With r2SCAN ΔSCF on r2SCAN+rVV10 geometries, we obtain for a surface Zr atom (bonded to 6 O, and to Cl of the adsorbate; 1.3 Å below the adsorbate-free surface's top heavy atom; one of 3 alike) beside reacted SOCl2 (split into ClOS (on O and Zr) and Cl (on Zr)) on bare (-111) surface of monoclinic ZrO<sub>2</sub> (surface coverage 0.75 nm⁻²) (remark: its lab check passed, but had no case like this; other products may be lower; less sure for a transition metal in a compound) a ΔE<sub>B</sub>(Zr 3d5/2) relative to the substrate line of 0.07 eV, a Zr 3d5/2 CLS in the initial-state approximation, relative to the substrate peak of 0.06 eV and a final-state term of ΔE<sub>B</sub>(Zr 3d5/2) relative to the substrate peak of 0.01 eV.